DFT results

The reaction O-[C6H12BO2]* + MoCl5 → O-MoCl4* + [C6H12BO2]Cl at a full inhibitor layer of pinacolborane (bound by HBpin + H* → BC6H12O2* + H2; 2.8 per nm²) on non-crystalline SiO2 with 4.1 surface OH groups per square nanometer (1.45 nm² of surface per supercell) was studied in optB88-vdW//r²SCAN+rVV10 (remark: not checked against measurements; one patch of a glass that a learned potential made; the reference layer relaxed to a lower form; the slab has a lower form), where its transition-state level, with the zero of energy at the separated reactants equals 1.22 eV, its activation barrier from the adsorbed state equals 2.08 eV, its reaction energy to the adsorbed products, relative to the separated reactants equals 0.55 eV and its reaction energy including product desorption, relative to the separated reactants equals 0.75 eV.